Simulation summary

## cubic MgCoIrSn (F-43m), -1.5% biaxial strain in the (110) plane
HLE17 results
density of states within about 0.2 eV of the Fermi level: 0.418 states/eV per atom
mean Fermi velocity: 6.234 10⁵ m/s
spin polarisation near the Fermi level: -1.87 %
largest spin moment on one atom: 1.243 μB